Calculated properties

| formula | space group | system | method | remark | result |
|---|---|---|---|---|---|
| Pd3Co | P4/mmm | (1 1 0) surface, d_slab = 3.8 Å | DFT-PBEsol | doubtful | spin polarisation near the Fermi level -46.67 % |
| ZrTeHI | R3m | - | r2SCAN-L | - | calculated smallest direct gap 1.859 eV |
| Pd | Fm-3m | Cu substituting for Pd, 1 in 27 | DFT (r2SCAN) | - | lattice constant a 3.901 Å; mean distance from the doped site to its 12 nearest neighbours 2.730 Å; change in volume per atom -0.743 % |
| PdNbSi | Pnma | (1 1 0) surface, d_slab = 9.7 Å | TM | - | work function 4.21 eV |